A fluorine–vacancy defect pair (FO–VO) in alpha-Al2O3 (total magnetic moment 0 μB for q = +1 and 1 μB for q = 0, metastable configuration at q = +1) was studied in HSE06 (remark: such values missed their lab check), where its photoluminescence linewidth at 0 K for recombination of a valence-band hole with the defect in charge state 0 equals 0.70 eV.
Within PBEsol, CuPd (space group Pm-3m) (under [111] uniaxial tensile stress) (remark: the same calculation in r2SCAN missed its lab check; in r2SCAN an instability sets in before the peak) is found to have a theoretical tensile strength, taken at the first true-stress peak of 18.7 GPa.